- AlPSe (P21/m): rev-vdW-DF2 calculated band-gap energy 0.7 eV
- Kr (krypton) (Fm-3m): LDA calculated band-gap energy 6.8 eV; vs experiment: Kr (solid, Fm-3m): band gap 11.7 eV (20 K, optical absorption)